formula  symmetry  method  remark  result
Au2PdSb6  P-31m  r2SCAN+rVV10  -  width of hyperbolic range 0.00 eV; mean interband ε2 from 800 to 2500 nm 59
Cu5FeO8  F-43m  r2SCAN+U  -  formation energy -0.8 eV/atom
KUTiTe5  Pmma  r2SCAN+rVV10  -  mean Bader basin volume (K) 23.8 Å³; mean Bader basin volume (U) 21.8 Å³; mean Bader basin volume (Ti) 10.9 Å³; mean Bader basin volume (Te) 40.2 Å³
K2Fe2Br7  P-1  r2SCAN+U+rVV10  -  formation energy -1.2 eV/atom
Zr2Co3  Fdd2  r2SCAN meta-GGA  -  resistivity times mean free path along worst axis 40.6 ×10⁻¹⁶ Ω m²
Ag2MnB2O6  R-3  r2SCAN+U  -  Neel temperature 62 K; mean field temperature 106 K; Curie Weiss temperature 101 K; magnon bandwidth 27 meV; fastest magnon speed 1.4 km/s; slowest magnon speed 0.32 km/s
AuPdLa6  I4/mmm  r2SCAN meta-GGA  -  mean Bader basin volume (La) 30.4 Å³; mean Bader basin volume (Pd) 28.4 Å³; mean Bader basin volume (Au) 31.6 Å³
Sn2Rh4Ni2B  I4/mmm  r2SCAN meta-GGA  -  volume 14 Å³/atom
Mn3Fe4V6O24  P-1  r2SCAN+U shifted to the HSE06 gap  -  refractive index at 589 nm (at 31° from c) 2.29; refractive index at 589 nm (at 15° from a) 2.35; refractive index at 589 nm (nearly perpendicular to the ac plane) 2.40
manganoquadratite (MnAgAsS3)  -  r2SCAN meta-GGA  -  electron mass (in the ab plane) 0.38 m_e; electron mass (along c) 13 m_e
Hf2N  I41/amd  r2SCAN meta-GGA  -  interband ε2 (0.5 eV) 27; interband ε2 (0.75 eV) 25; interband ε2 (1 eV) 29; interband ε2 (1.25 eV) 29; interband ε2 (1.5 eV) 24; interband ε2 (2 eV) 18
C16H22N2O20P4Zn3  P-1  r2SCAN meta-GGA  -  r2SCAN gap without the coupling 3.19 eV
AmCs2Cl8  C2/m  r2SCAN+rVV10  -  electron density of states mass 14 m_e; effective density of conduction states at 300 K 1.3e+21 per cm³; distance to the next conduction band of its spin 0.00 eV; hole mass 2.6 m_e; hole density of states mass 6.7 m_e; effective density of valence states at 300 K 4.4e+20 per cm³
Ga10IrLa2  I4/mmm  r2SCAN meta-GGA  -  states at the Fermi level per eV per atom of its element (La 5d) 0.28; states at the Fermi level per eV per atom of its element (La 4f) 0.13; states at the Fermi level per eV per atom of its element (Ir 5d) 0.23; states at the Fermi level per eV per atom of its element (Ga 4s) 0.045; states at the Fermi level per eV per atom of its element (Ga 4p) 0.22
YPd6Cu  P4/mmm  r2SCAN meta-GGA  -  shear modulus 43.4 GPa; Young's modulus 119 GPa; Poisson ratio 0.37; density 10.4 g/cm³; hydrostatic bulk modulus 153 GPa; universal anisotropy index 1.8
RhCoGe  P4/nmm  r2SCAN meta-GGA  metallic, and in good metals electrons carry most of the heat  bulk over shear modulus 3.68; longitudinal sound speed 5.25 km/s; transverse sound speed 2.34 km/s; mean sound speed 2.64 km/s; Debye temperature 332 K; minimum lattice thermal conductivity 0.98 W/(m K)
NpCuNaTe3  Cmcm  r2SCAN+rVV10  -  electron mass (along a) 2.1 m_e; electron mass (along b) 5.6 m_e; electron mass (along c) 5.7 m_e
CdKICl2  Cmcm  r2SCAN+rVV10  -  field gradient Vzz (I) -29.3 ×10²¹ V/m²; field gradient's asymmetry (I) 0.04; quadrupole coupling size (I) 487 MHz; highest NQR line (I) 146 MHz; field gradient Vzz (Cl) 12.4 ×10²¹ V/m²; field gradient's asymmetry (Cl) 0.04
MgNi9Ge2  P4/mmm  r2SCAN meta-GGA  -  resistivity times mean free path along worst axis 21.1 ×10⁻¹⁶ Ω m²; spin polarisation of current 17 %
Sn2In5Mg5  C2/m  r2SCAN meta-GGA  -  volume 24 Å³/atom
K2MnPo2  Ibam  r2SCAN+rVV10  -  net magnetic moment 0.0 μB/atom
In2Cu2Pd3  C2/m  r2SCAN meta-GGA  -  quadrupole coupling size (In) 124 MHz; highest NQR line (In) 20.7 MHz
PrNHCl  P63mc  r2SCAN meta-GGA  -  formation energy -1.6 eV/atom
Nb6EuK2Cl18  R-3  r2SCAN meta-GGA  -  formation energy -1.8 eV/atom
Au3Pd2Mn3  P-62m  r2SCAN meta-GGA  -  states at the Fermi level per eV per atom of its element (Mn 3d) 0.21; states at the Fermi level per eV per atom of its element (Pd 4d) 0.085; states at the Fermi level per eV per atom of its element (Au 5d) 0.063
Fe2IrSi  Immm  r2SCAN meta-GGA  -  mean Bader charge (Fe) 0.33 e; mean Bader charge (Ir) -1.33 e; mean Bader charge (Si) 0.66 e
GaPtRhMg  F-43m  r2SCAN meta-GGA  -  states at the Fermi level 0.50 per eV per atom
YMg3Zn8  R3m  r2SCAN meta-GGA  -  nearest neighbours (Zn–Zn) 2.57 Å; nearest neighbours (Mg–Zn) 2.99 Å; nearest neighbours (Y–Zn) 3.06 Å
C24H28EuLiN8S4  C2  r2SCAN+rVV10  -  energy above hull 172 meV/atom; cohesive energy 4.78 eV/atom; density 1.67 g/cm³
V3Mg4LiO12  I-42d  HSE06 hybrid DFT  -  calculated least direct gap 4.98 eV; calculated band gap with spin-orbit coupling 4.93 eV
Co3W  Pmmn  r2SCAN meta-GGA  -  largest spin moment within a sphere 1.50 μB
Ce3NS3  Pnma  r2SCAN meta-GGA  -  mean Bader basin volume (Ce) 20.3 Å³; mean Bader basin volume (N) 15.5 Å³; mean Bader basin volume (S) 28.8 Å³